Calculated properties

[DFT (PBEsol)] VMnFeAl in F-43m: Debye temperature (elastic) = 633.0 K
[DFT-LDA] SnSi4 in I41/amd: Debye temperature (elastic) = 463.9 K
[r2SCAN meta-GGA] CsMg2I5 in C2: Debye temperature (elastic) = 86.19 K
[MACE-MPA-0 (machine-learned potential)] Ir2PtNi in P4/mmm: Debye temperature (elastic) = 354.1 K
[HSE06 hybrid DFT] LiPtPd₂ in P4/mmm, on the lattice of MgPtPd2: Debye temperature (elastic) = 244.5 K
[rVV10] IrSnTe₄ in P2/m: Debye temperature (elastic) = 191.3 K
[DFT (PBEsol)] Mg₄MnSe₄Te in I4̄: Debye temperature (elastic) = 215.7 K
[r2SCAN meta-GGA] Hf₃WCo₂Ge₃ in Amm2: Debye temperature (elastic) = 370.8 K
[DFT (PBEsol)] HfNiSi₂ in Cmcm: Debye temperature (elastic) = 418.8 K
[DFT-LDA] Sr₂CoH₅ in I4mm: Debye temperature (elastic) = 406.5 K
[HSE06 hybrid DFT] Ta3AgAu2Zn6 in Cmmm: Debye temperature (elastic) = 269.6 K
[DFT-LDA] Sc₂SbS in R3̄m: Debye temperature (elastic) = 402.3 K
[HSE06 hybrid DFT] La₄Al₃Ga in C2/m: Debye temperature (elastic) = 283.1 K
[DFT (PBEsol)] WRhNi₂ in P4/mmm: Debye temperature (elastic) = 376.1 K
[DFT (PBEsol)] BaCd₂ in Imma: Debye temperature (elastic) = 125.1 K
[MACE-MPA-0 (machine-learned potential)] Ba₂TlNbO₆ in C2/m: Debye temperature (elastic) = 295.9 K
[SevenNet-l3i5 (machine-learned potential)] VNiGe in P6̄m2: Debye temperature (elastic) = 374.3 K
[r2SCAN meta-GGA] CaTiN₂ in Pmmn: Debye temperature (elastic) = 568.4 K
[DFT (PBEsol)] Be₂HgZnSeTe₃ in Pmm2: Debye temperature (elastic) = 237.5 K
[r2SCAN meta-GGA] RbBaAs in P6̄2m: Debye temperature (elastic) = 123.5 K
[DFT (PBEsol)] Zn4S2SeTe in P3m1: Debye temperature (elastic) = 283.9 K
[r2SCAN meta-GGA] Ga₄C₂SSe in I4̄: Debye temperature (elastic) = 466.9 K
[r2SCAN meta-GGA] CsNa₂Cl₃ in P3̄m1: Debye temperature (elastic) = 223.7 K
[HSE06 hybrid DFT] Sr₂SnTe₃ in P3̄m1: Debye temperature (elastic) = 207.9 K
[DFT (PBEsol)] RbNa₂P in Pmmn: Debye temperature (elastic) = 221.6 K
[PET-OMAD-S (machine-learned potential)] WTiSi₂C₄ in P3m1, P3m1 order with 30% unlike pairs: Debye temperature (elastic) = 524.0 K
[r2SCAN meta-GGA] Ca₂CdO₃ in P3̄m1: Debye temperature (elastic) = 511.5 K
[DFT (PBEsol)] Sb₆MoO₁₂ in R3̄: Debye temperature (elastic) = 234.0 K
[r2SCAN meta-GGA] CaMg5GaSn in C2/c: Debye temperature (elastic) = 337.7 K
[SevenNet-0 (machine-learned potential)] VPd₂Au in Cmcm (remark: not the ground state): Debye temperature (elastic) = 251.5 K
[GFN1-xTB (tight binding)] HfSi3C4 in Amm2: Debye temperature (elastic) = 547.8 K
[rev-vdW-DF2] InScN₂ in P3̄m1: Debye temperature (elastic) = 451.8 K